the H⁻ + Si$_2$H$_5$⁺ ion-pair channel of gas-phase Si$_2$H$_6$ under electron impact was studied in B2GP-PLYP-D3(BJ)//ωB97X-D3(BJ) (remark: not checked against measurements), where its 0 K thermochemical threshold energy equals 10.73 eV.

the electron-induced cleavage of a free RuBr$_2$(CO)$_2$ molecule into neutral RuBr$_2$(CO), the CO⁺ fragment ion and 2 outgoing electrons was studied in r2SCAN-D4//ωB97X-D3(BJ) (remark: not checked against measurements), where its 0 K thermochemical threshold energy equals 15.80 eV.

the gas-phase dissociative electron attachment e⁻ + EtCOOH → CH3CHC(O)OH + H⁻ (parent molecule: propionic acid) was studied in ωB97M-V//ωB97X-D3(BJ) (remark: not checked against measurements), where its 0 K thermochemical threshold energy equals 3.16 eV.

the loss of S⁻ from IrS$_2$ on gas-phase electron attachment to leave neutral IrS was studied in ωB97M-V//ωB97X-D3(BJ) (remark: not checked against measurements; unsure, as CCSD(T) disagrees; spin-contaminated), where its 0 K thermochemical threshold energy equals 1.71 eV.

Within r2SCAN-D4//ωB97X-D3(BJ), the reaction GeH(OH)(g) + e⁻ → GeH⁺(g) + OH⁻(g) + e⁻ (remark: not checked against measurements) is found to have a 0 K thermochemical threshold energy of 10.59 eV.

the gas-phase dissociative ionization e⁻ + AuMe(PH3) → Au(PH3) + CH3⁺ + 2 e⁻ was studied in PBE0-D3(BJ)//ωB97X-D3(BJ) (remark: not checked against measurements), where its 0 K thermochemical threshold energy equals 13.14 eV.

Within B2GP-PLYP-D3(BJ)//ωB97X-D3(BJ), the gas-phase dissociative ionization e⁻ + ZnF → Zn⁺ + F + 2 e⁻ (remark: not checked against measurements) is found to have a 0 K thermochemical threshold energy of 12.21 eV.

Within CCSD(T)//ωB97X-D3(BJ), the gas-phase dissociative ionization e⁻ + AlCl(NH2) → Al(NH2)⁺ + Cl + 2 e⁻ (remark: not checked against measurements) is found to have a 0 K thermochemical threshold energy of 11.74 eV.